Computed values

r²SCANh run on triclinic MgGa(CN2)2(OH) (space group P1) finished: static relative permittivity = 9
r²SCAN+U, with HSE06's ε∞ run on tetragonal FeAl2O4 (iron aluminate) (space group I4_1/amd) finished: static relative permittivity = 11
r²SCAN0 run on cubic Ba2Si5O12 (space group P2_13) finished: static relative permittivity = 12
r2SCAN meta-GGA run on Mg2AlTaN4 (space group Pmn21) finished: static relative permittivity = 9
r²SCAN, with HSE06's ε∞ run on monoclinic NiTi2O5 (space group C2/c) finished: static relative permittivity = 31
r2SCAN meta-GGA run on La2ScAlO6 (space group R-3) finished: static relative permittivity = 32
HSEsol run on BaHfP2 (space group I-42d) finished: static relative permittivity = 17
HSEsol run on monoclinic RbLiMg5Zn2Te8 (space group Cm) finished: static relative permittivity = 6
r2SCAN meta-GGA run on triclinic Li2TiS3 (space group P-1) finished: static relative permittivity = 47
HSE06+D3 run on Sb2OSeS (space group C2/m) finished: static relative permittivity = 64
r2SCAN meta-GGA run on rhombohedral Mg4Nb2WO12 (space group R-3) finished: static relative permittivity = 36
HSE06 hybrid DFT run on monoclinic LiHgTiNbO6 (space group Pc) finished: static relative permittivity = 83
r²SCAN+U, with HSE06's ε∞ run on monoclinic wolframite-type copper tungstate finished: static relative permittivity = 15
HSE06 hybrid DFT run on calcite-type thulium borate finished: static relative permittivity = 11
r²SCANh run on monoclinic Ir5Ta9O30 (space group C2) finished: static relative permittivity = 32
r2SCAN meta-GGA run on CaAl2O4 (space group P21) finished: static relative permittivity = 9
HSE06+D3 run on AsTeBr (space group R3m) finished: static relative permittivity = 32
r²SCAN+U+rVV10 run on NbVO5 (space group P21/c) finished: static relative permittivity = 48
r2SCAN meta-GGA run on rhombohedral LiWSbO6 (space group R3) finished: static relative permittivity = 25
r2SCAN meta-GGA run on tetragonal Sr3TiGeO7 (space group I4mm) finished: static relative permittivity = 42
r2SCAN meta-GGA run on B3O2F5 (space group P21/c) finished: static relative permittivity = 3
HSE06 hybrid DFT run on monoclinic LiSc(OCN)2(OH)2 (space group Cm) finished: static relative permittivity = 8
HSEsol run on zinc-blende GaAs (space group F-43m) finished: static relative permittivity = 13; vs measured: static permittivity 13.1 (zincblende, 298 K)
r²SCAN+U, with HSE06's ε∞ run on NiO (space group Fm-3m) finished: static relative permittivity = 12; vs measured: static permittivity 11.9 (bulk)
r2SCAN meta-GGA run on Si2(CN2)N2 (space group Aea2) finished: static relative permittivity = 6
HSE06 hybrid DFT run on rhombohedral ZnTiMoO6 (space group R3) finished: static relative permittivity = 22
r2SCAN meta-GGA run on rhombohedral ZnBe2N2 (space group R-3m) finished: static relative permittivity = 12
HSE06 hybrid DFT run on cubic AcAs (space group Fm-3m) finished: static relative permittivity = 38
r2SCAN meta-GGA run on 8H-silicon carbide (space group P6_3mc) finished: static relative permittivity = 10; vs measured: SiC (hexagonal, P63mc): static permittivity 9.66
B3LYP run on NaScTi15O32 (space group Pmm2) finished: static relative permittivity = 26
r²SCAN+rVV10 run on orthorhombic ordered In0.5Al0.5Sb (space group Pna2_1) finished: static relative permittivity = 13
r²SCAN+U, with HSE06's ε∞ run on rhombohedral CaCoTi2O6 (space group R3) finished: static relative permittivity = 19